crystal  case  method  remark  ¹⁷O quadrupolar coupling constant C_Q [MHz]
low-density amorphous structure of InGaZnO4 at 4.75 grams per cubic centimetre  O atom (bonded to 2 In and 2 Zn; 3.26 Å from the defect) at interstitial H (charge +1; as a hydroxyl; nearest metals Zn at 2.4 Å, In at 2.5 Å, Zn at 2.8 Å, Zn at 2.9 Å and Ga at 3.2 Å)  LAK on r2SCAN geometries  such values missed their lab check; a learned potential made the glass; includes a lasting rearrangement of the glass  -2.61